DFT results

r2SCAN+rVV10 predicts that the etch step *AuF + *F → AuF2(g) (the Au is an adatom, and takes F from the terrace) on Au(111) with 0.9 F/nm² on the terrace (1.16 nm² supercell) (remark: not checked against measurements; the open-shell product is less sure) has a reaction energy to the separated products of 2.49 eV and a desorption energy (E_des) of the gas-phase product of 2.94 eV. ωB97M-V/C-PCM//B3LYP-D4 predicts that the aqueous cleavage of the Zr-O bond of Zr(OH)3-OZr(OH)3 (a cluster model of ZrO2) by HF2⁻ with NH4⁺ (3 further explicit waters, etchant at 1 mol/L, its parts already together, an alternative to the lowest path found, a path on which the metal first binds the new group) (remark: this method missed its lab check; the metal has fewer neighbors than in many solids, so may react far more easily than its film; the metal may hold too few waters; ωB97M-V's barriers on metals are below measured ones; forms with a further bridge, which can be much lower, were left out) has a ΔG‡ at 25 °C (maximum rise in G from the reactants or any prior minimum) of 63.1 kJ mol⁻¹. harmonic transition-state theory on r2SCAN+rVV10//rev-vdW-DF2 predicts that the elementary step Ni(C2H4)Cl* + * → NiCl* + C2H4* on Al-terminated Ni2Al3(10-11) (remark: the same calculation in rev-vdW-DF2 missed its lab check on barriers; a bond is so stretched that an adsorbate may be little more than its pieces; the barrier may be too low, as DFT didn't follow the whole path) has a log10 of the forward rate constant in s⁻¹ at 200 °C of 4.0, a log10 of the forward rate constant in s⁻¹ at 300 °C of 5.6 and a log10 of the forward rate constant in s⁻¹ at 400 °C of 6.6. r2SCAN on r2SCAN+rVV10 geometries gives a surface Ga atom (bonded to 3 O, and to N of the adsorbate; 0.1 Å above the adsorbate-free surface's top heavy atom) beside reacted SiH(NMe2)3 (split into C4H12N2Si (on Ga and O), H (on Ga) and C2H6N (on Ga)) on bare β-Ga2O3 (010) surface (adsorbed at an areal density of 0.73/nm²) (remark: the surface is metastable, as it has a lower form; other products may be lower) an initial-state Bader charge of Ga (no core hole) of 1.84 e and a Bader charge on Ga in the core-hole state, including the charge of the hole of 2.21 e. DFT (r2SCAN) predicts that an excess carbon atom in a-TaN (one cell, most favorable site, Ta–2.09/2.16/2.20/2.22/2.31/2.40 Å) (remark: a most stable site has a host atom moved to another place, and a lower one may have been missed; a learned potential made the glass) has a lowest of the three C vibrational frequencies with host atoms fixed of 507 1/cm, a partial-Hessian vibrational frequency (only the C atom displaced, middle of three modes) of 648 1/cm and a carbon vibrational wavenumber in the fixed host (highest of three modes) of 731 1/cm. optB88-vdW on rev-vdW-DF2 geometries gives an ordered monolayer of the amine C18H39N (R-NH2 → RNH2*, R = octadecyl) on pristine (110) surface of rutile SnO2 (3.11 molecules per square nanometre, with 2 in the computational cell) (remark: not checked against measurements; sensitive to the slab's thickness) a ΔE_rxn per molecule (vs uncoated surface + gas, negative if favourable) of -3.89 eV. PBEsol ΔSCF on r2SCAN+rVV10 geometries predicts that a P atom (in ClP; bonded to Cl, and to 2 O of the surface) of reacted PCl3 (split into ClP (on O) and 2 × Cl (on Zr)) on hydroxylated m-ZrO2(-111) at a bridging OH coverage of 4.5 nm⁻² (adsorbed at an areal density of 0.75/nm²) (remark: its lab check passed, but had no case like this; other products may be lower) has a binding energy E_b of the phosphorus 2p3/2 level with respect to the vacuum level of the surface without adsorbates (calibrated to one measured line) of 137.31 eV. r2SCAN+rVV10 predicts that the band of the Si-O stretch of OH bonded to Si (mixed with the motion of the slab's own bonds; bend of OH bonded to Si; the lower in wavenumber of 2 such; one mode per cell) at the reacting site before the step Zn-O-H* + Hf(NMe2)4 → Zn-O-Hf(NMe2)3* + HNMe2 (earlier: ZnMe2 binds at O-H and loses Me as CH4, then H2O replaces the grafted group's Me with OH, releasing CH4) on (101)-oriented alpha-cristobalite SiO2 with 4.9 Q3 Si-OH surface sites per nm² (1.6 nm² surface cell) (remark: not checked against measurements) has an absolute IR intensity A per cell (E-field perpendicular to the surface) of 80 km/mol. r2SCAN-D4/SMD//B3LYP-D4 with no outer waters predicts that the aqueous conversion of [La(C6H6O7)(H2O)7]⁺ (capped square antiprismatic, singlet, ligand bound by 2 carboxyl O, protonated at alcohol O and carboxyl O) to [La(C6H6O7)(H2O)6]⁺ (dodecahedral, singlet, ligand bound by 2 carboxyl O, protonated at alcohol O and carboxyl O) (balanced by liquid water; ligand, in any protonation state: citrate) (remark: not checked against measurements) has a ΔG°(25 °C) of -11.4 kJ mol⁻¹. DFT (r2SCAN) gives a Zn atom (bonded to 4 O; 3.43 Å from the defect) at an O vacancy holding one H (charge +1; as H on metal; the missing O was bonded to 1 Ga and 3 Zn; nearest metals Zn at 1.7 Å, Zn at 2.1 Å, Zn at 2.2 Å, Ga at 3.0 Å and Zn at 3.4 Å) in amorphous Ga-Zn mixed oxide with a molar Ga-to-Zn ratio of 1:5 (remark: such values missed their lab check; a learned potential made the glass) a C_Q(⁶⁷Zn) of 31.7 MHz and a quadrupole asymmetry parameter η of 0.50. DFT (r2SCAN) predicts that brittle cleavage along a (10-10) sheet of Ru solutes occupying Ta lattice sites in tantalum mononitride [P-6m2] (WC structure type, 2.95 Ru/nm² = 1 per 4 primitive 2D cells, no net cell charge, interplanar spacing at the cut 1.70 Å, terminations N and Ta on the two faces) (remark: not checked against measurements; r2SCAN probably overstates the clean faces' magnetism) has a change in unrelaxed cleavage energy per Ru atom with respect to the pristine crystal of -2.86 eV, a critical cleavage stress σ_c for rigid separation of 51.1 GPa and a peak traction change Δσ_max/σ_max,0 relative to the pure crystal of -18.7 %. harmonic transition-state theory on optB88-vdW//rev-vdW-DF2 predicts that the reaction Pt(CH3)3(Cp)* → Pt(CH3)2(Cp)* + CH3* on Si-terminated PtSi(011) (axes b < a < c) precovered with 17.7 Pt per nm² (supercell area of 1.58 nm²) (remark: the same calculation in rev-vdW-DF2 missed its lab check on clean surfaces' barriers; an adsorbed state may be short-lived; the barrier may be far too high, as the path may not begin at the reactant's lowest pose; may be too fast, as any rise to the separated fragments isn't counted) has a log10 of the forward rate constant in s⁻¹ at 200 °C of 3.9, a log10 of the forward rate constant in s⁻¹ at 300 °C of 5.6 and a log10 of the forward rate constant in s⁻¹ at 400 °C of 6.9. r2SCAN+rVV10 predicts that an isolated slab with 6 metal-atom layers built from bulk antipolar Pbca HfO2 in the (010) orientation (Miller indices referred to a 10.0 × 5.2 × 5.0 Å cell, under +3% biaxial strain, clean surfaces) (remark: not checked against measurements; it may have no barrier to the lower form; only metastable) has a σ_surf along the 5.19 Å cell vector (tension-positive convention) of -6.07 N/m, an in-plane surface stress normal to the 5.19 Å lattice vector (positive = tensile) of -3.96 N/m and an absolute value of the shear surface stress τ_xy with x parallel to the 5.19 Å lattice vector of 1.33 N/m. ωB97M-V/C-PCM//B3LYP-D4 predicts that the aqueous cleavage of the Zn-O bond of Zn(OH)(H2O)2-OSn(OH)3 (a cluster model of an oxide of In, Ga, Zn or Sn, such as IGZO or ITO) by water (extra explicit H2O: 3, medium: pure water, reaction: hydrolysis) (remark: this method missed its lab check; the metal has fewer neighbors than in many solids, so may react far more easily than its film; the metal may hold too few waters; ωB97M-V's barriers on metals are below measured ones; forms with a further bridge, which can be much lower, were left out) has a ΔG‡ at 25 °C (maximum rise in G from the reactants or any prior minimum) of 39.4 kJ mol⁻¹ and a log10 of the per-bond transition state theory rate in s⁻¹ at 25 °C in pure H2O of 5.9. hybrid DFT (HSE06) predicts that phosphorus substituting for silicon adjacent to a zirconium-site vacancy in zircon (ZrSiO4) (charge 0, spin 1/2, about C1 symmetry, nucleus: Si with 4 O at 1.60 to 1.70 Å, 1.7 Å from the atom with the most spin) (remark: this charge is never the stable one; the isotropic part lacks core polarization) has a smallest-magnitude principal value of the ²⁹Si hyperfine tensor of 30.9 MHz, a middle principal silicon-29 HFC value by magnitude of 33.6 MHz and a silicon-29 hyperfine interaction along the principal axis of strongest coupling of 34.4 MHz. hybrid DFT (HSE06) predicts that an O vacancy with added H near the interface of amorphous HfO2 on amorphous Al2O3 (5.5 Å into the amorphous HfO2 from interface 1) (remark: one site in one model; the passivant doesn't stay bonded at the defect) has a net spin moment, q = +3 of 0.00 μB, a closest-neighbor bond length of the H atom, to O, charge state +3 of 0.980 Å and an IAO partial charge on H (charge state +3) of 0.38 e.